First-principles data

Task: estimate the r2SCAN+U+rVV10 result for pyrochlore Y₂Mn₂O₇(211) surface.
Answer: surface energy 2.13 J/m2